Ba5Gd8Co4O21 (I4/m) by r2SCAN+U => Weiss temperature θW -25 K
LiMnTiO4 (C2/c) by r2SCAN+U => Weiss temperature θW -51 K
ZrTaVO6 (P42nm) by r2SCAN+U => Weiss temperature θW -0.16 K
CuB2C8N8 (C2/m) by r2SCAN+rVV10 => Weiss temperature θW -0.21 K